Calculated properties

the aqueous cleavage of the Si-Si bond of SiF3-SiF3 (a cluster model of silicon) by water, 3 further explicit waters, in pure water, associative path by LC-ωPBE-D3(BJ)/SMD//B3LYP-D4 (remark: this method missed its lab check) -> Gibbs free energy barrier at 25 °C (largest rise from the reactants or any preceding minimum) 71.1 kJ/mol, log10 of the Eyring rate constant per bond (s⁻¹) in pure water at 25 °C 0.3
an O vacancy near the interface of SiO2 on Si(001) (model 3), 0.4 Å into the amorphous SiO2 from interface 1, at a site bonded to 2 Si by HISS (remark: one site in one model; the same calculation in HSE06 missed its lab check) -> effective Hubbard correlation energy U of the defect at charge +1 -2.74 eV